DFT results

[r2SCAN on r2SCAN+rVV10 geometries] free-standing ZrO2 slab (parent phase: polar orthorhombic Pca21, orientation: (111), cation layers: 5), polar axis c, 1×2 cell, with 1 × (OH⁻ added on the positive face and H⁺ added on the negative face) per 92 Å² cell (remark: not checked against measurements; sensitive to the arrangement of H): E_vac(P+ face) − E_vac(P− face) = -0.74 eV
[r2SCAN on r2SCAN+rVV10 geometries] a free-standing (111) film of 5 cation layers cut from polar orthorhombic (Pca21) Hf0.5Zr0.5O2, polar axis c, Hf and Zr in alternate planes, with 1 × (O replaced by 2 Cl) on each face per 45 Å² cell (remark: not checked against measurements; it may have no barrier to the lower form; only metastable): E_vac(P+ face) − E_vac(P− face) = -2.21 eV